According to DFT (r2SCAN), Cu$_{2}$CdO$_{4}$ [I4$_{1}$/a, No. 88] has a bulk modulus of 149 GPa.

According to DFT (r2SCAN), Hf2ZrNi4As4 [Pm] has a bulk modulus of 148 GPa.